Compound	System	Functional	Remark	Result
gaseous SbCl2(NEt2)⁻	doublet, anion of: dichloro(diethylamido)antimony	ωB97X-D3(BJ)	-	stockholder (Hirshfeld) charge on Sb 0.24 e; least positive Hirshfeld partial charge among the chlorine atoms -0.46 e; most positive chlorine Hirshfeld atomic charge -0.45 e; net Hirshfeld charge on the diethylamide ligand -0.33 e; spin population (Hirshfeld) of the antimony atom 0.78; lowest Hirshfeld spin population on a single Cl atom 0.04
gaseous Sb(SMe)3	name: tris(methanethiolato)antimony	ωB97X-D3(BJ)	-	stockholder (Hirshfeld) charge on Sb 0.29 e; least positive Hirshfeld charge on one methanethiolato ligand -0.12 e; most positive Hirshfeld charge on one methanethiolato ligand -0.08 e
gaseous Sb(NEtMe)2(OH)⁻	doublet, anion of: bis(ethylmethylamido)(hydroxo)antimony	ωB97X-D3(BJ)	the ion is at best metastable	stockholder (Hirshfeld) charge on Sb 0.17 e; least positive Hirshfeld charge on one ethylmethylamido ligand -0.44 e; most positive Hirshfeld charge on one ethylmethylamido ligand -0.36 e; Hirshfeld charge on the OH ligand -0.36 e; spin population (Hirshfeld) of the antimony atom 0.68; lowest Hirshfeld spin population on one ethylmethylamido ligand 0.09